Calculated properties

Crystal; Space group; System; Method; Remark; Mean electron mass [m_e]
CsNaBr2; #129; -; r2SCAN meta-GGA; -; 0.37
WMo3Se8; P-6m2; -; GFN1-xTB (tight binding); doubtful: it relaxed to a cell whose proportions differ from the given one's by over 8%; 0.98
InSeF; #12; -; HSE06+D3(BJ); -; 0.25
Rb2SnPo2; #72; -; r2SCAN meta-GGA; -; 0.82
Ca5B3O9F; #8; strained +4.5% in shear between [100] and [010]; vdW-DF; -; 0.61
C2H7N3O2; #2; under 4 GPa; rVV10; -; 2.92
C18H10Cl2; P-1; at 3 GPa; HISS; doubtful; 3.36
CsSbTe2; #160; -; HSE06 hybrid DFT; -; 0.16